Simulation summary

Fe4Pt2Pd3 (001) surface [C2/m], 15.3 Å film by DFT (r2SCAN) → magnetization M 1.63 μB per atom
corundum-type vanadium(III) oxide by DFT (PBEsol) → magnetization M 0.44 μB per atom
BaNi3 (11-20) surface [R-3m], 6.1 Å film by r2SCAN+rVV10 → magnetization M 0.43 μB per atom
wolframite-type iron(II) molybdate (110) surface [P2/c], 7.1 Å film by hybrid DFT (HSE06) (remark: doubtful: the run may have ended in a false, metastable or unconverged electronic or spin state) → magnetization M 0.50 μB per atom
SmRh2Ge2 [I4/mmm] by r2SCAN+SOC → magnetization M 1.15 μB per atom
PtPd3Ni4 (100) surface [I4/mmm], 5.7 Å film by r2SCAN+rVV10 → magnetization M 0.72 μB per atom
CoPdNi2 (11-20) surface [P-6m2], 3.8 Å film by DFT (r2SCAN) → magnetization M 1.00 μB per atom
Co2PtNi3Al6 [P2/m], (100) surface, 18.3 Å film by r2SCAN+rVV10 → magnetization M 0.17 μB per atom
EuHgPb [P63mc], (10-10) surface, 17.2 Å film by HSEsol → magnetization M 2.39 μB per atom
Ti6WO12 (11-20) surface [R-3], 9.0 Å film by HSE12 → magnetization M 0.21 μB per atom
CoAg2Cu3 [P-3m1] by HSE12s (remark: doubtful: the cells may be in different spin or electronic states, so their differences needn't come from the stated change) → magnetization M 0.32 μB per atom
MgMnAu2, (110) surface slab, about 9 Å thick by DFT (PBEsol) → magnetization M 1.03 μB per atom
V2Fe3Al (101) surface [P4/mmm], 10.8 Å film by DFT (PBEsol) → magnetization M 0.13 μB per atom
IrFe6Ru2 [Immm] by DFT (PBEsol) (remark: doubtful) → magnetization M 0.39 μB per atom
RbK2OsO4 [I-4m2], (100) surface, 15.8 Å film by hybrid DFT (HSE06) → magnetization M 0.12 μB per atom
TaCo2Ni (0001) surface [R-3m], 12.3 Å film by hybrid DFT (HSE06) → magnetization M 0.42 μB per atom
Nb3VS8 [Imm2] by rVV10 → magnetization M 0.15 μB per atom
Mn3B4 [C2/m] by hybrid DFT (HSE06) → magnetization M 1.27 μB per atom
Fe2Co2Al7 (010) surface [C2/m], 11.1 Å film by hybrid DFT (HSE06) → magnetization M 0.64 μB per atom
PtNiO2, (11-20) surface slab, about 7 Å thick (on the ordered crystal's own axes), with Co for the outermost Ni by hybrid DFT (HSE06) → magnetization M 0.35 μB per atom
UFe4Sn2 (100) surface [P4_2/mnm], 7.1 Å film by DFT (r2SCAN) (remark: doubtful) → magnetization M 0.83 μB per atom
matlockite-type cerium oxychloride by DFT (r2SCAN) → magnetization M 0.33 μB per atom
RbNdO2 [R-3m] by hybrid DFT (HSE06) → magnetization M 0.75 μB per atom
Co2PdNi4 [R-3m] by DFT (r2SCAN) → magnetization M 1.00 μB per atom
CaCoF4 (001) surface [I4_1/a], 10.9 Å film by HISS → magnetization M 0.50 μB per atom
FeCo5 (10-10) surface [P-3m1], 13.6 Å film by HSE12s (remark: doubtful: the cells may differ in a second way, such as a distortion that only some of them made, so their differences needn't come from the stated change) → magnetization M 2.20 μB per atom
MnNi2O4 [Fd-3m] by DFT (r2SCAN) (remark: doubtful: two programs disagree under PBEsol) → magnetization M 1.00 μB per atom
PtNi3 [R-3m], (11-20) surface, 6.5 Å film by BEEF-vdW → magnetization M 0.62 μB per atom
MnAu3 (0001) surface [P6_3/mmc], 7.0 Å film by hybrid DFT (HSE06) (remark: not the ground state) → magnetization M 1.19 μB per atom
CaFeO2Cl [C2/m], (100) surface, 14.1 Å film by HSE03 (remark: not the ground state) → magnetization M 0.87 μB per atom
Pt2Ni [I41/amd], (001) surface, 5.7 Å film by r2SCAN+rVV10 → magnetization M 0.60 μB per atom
PdFePt5 [Cm] by DFT (r2SCAN) → magnetization M 0.75 μB per atom